First-principles data

| crystal | case | functional | remark | result |
|---|---|---|---|---|
| a-Al$_2$O$_3$ functionalized with OH at 7.2 groups/nm² | C atom (bonded to 3 H and C) of intact adsorbed BuPO3H2, areal coverage of 0.45 per square nanometer | r2SCAN on r2SCAN+rVV10 geometries | one small patch, and a learned potential made the glass; the surface is metastable, as it has a lower form | Bader charge on C in the ground state -0.03 e; Bader charge of C with the core hole (hole charge included) -1.09 e; number of electrons gained by the adsorbate on core-hole formation from Bader analysis, which overestimates the charge transfer 0.08 |
| TMS-silylated amorphous SiO$_2$ with 2.1 O-SiMe3 and 2.1 OH per nm² | C atom (in C5H10O2; bonded to 2 O and C, and to C of the surface) of reacted tBuCOOH (turned into C6H13O2 (with CH3 from the slab, on Si)), areal coverage of 0.69 per square nanometer | r2SCAN on r2SCAN+rVV10 geometries | one small patch, and a learned potential made the glass; the surface is metastable, as it has a lower form; other products may be lower | Bader charge on C in the ground state 1.04 e; Bader charge of C with the core hole (hole charge included) -0.02 e; number of electrons gained by the adsorbate on core-hole formation from Bader analysis, which overestimates the charge transfer 0.61 |
| clean (100)-oriented TiN surface | C atom (in C6H18N3Zr; bonded to 3 H and N; one of 6 alike) of the adsorbed product of the step Zr(NMe2)4 → Zr(NMe2)3* + NMe2*, areal coverage of 0.86 per square nanometer | r2SCAN on r2SCAN+rVV10 geometries | the program warned about the relaxation's electronic state; the product may have lower forms | Bader charge on C in the ground state 0.33 e; peak-to-peak variation of the initial-state carbon 1s shift among like atoms 0.67 eV |
| Si$_3$N$_4$(0001) (β phase, NH$_2$: 6.0 nm⁻², NH: 6.0 nm⁻²) | C atom (in a molecule with no bond to the surface; bonded to 2 O and C) of intact adsorbed EtCOOH, areal coverage of 0.67 per square nanometer | r2SCAN on r2SCAN+rVV10 geometries | less sure, as electrons probably drifted into a level that the hole pulls down | Bader charge of C with the core hole (hole charge included) 0.48 e; number of electrons gained by the adsorbate on core-hole formation from Bader analysis, which overestimates the charge transfer 0.15 |
| bare, unpassivated (001) surface of the monoclinic polymorph of HfO$_2$ | C atom (bonded to 3 C, and to Hf of the surface) of intact adsorbed Ru(EtCp)2, areal coverage of 0.95 per square nanometer | r2SCAN on r2SCAN+rVV10 geometries | the surface is metastable, as it has a lower form; partly dissociated, with a bond stretched by over 18%; a bond of the surface opens | Bader charge on C in the ground state -0.03 e |
| 4H-SiC slab with a bare (11-20) face | C atom (bonded to O and 2 C, and to C of the surface; one of 2 alike) of intact adsorbed acetylacetone (enol), areal coverage of 0.93 per square nanometer | r2SCAN on r2SCAN+rVV10 geometries | at best metastable, as a reacted form is lower | Bader charge on C in the ground state 0.54 e; Bader charge of C with the core hole (hole charge included) -0.44 e; number of electrons gained by the adsorbate on core-hole formation from Bader analysis, which overestimates the charge transfer 0.71; peak-to-peak variation of the initial-state carbon 1s shift among like atoms 0.06 eV |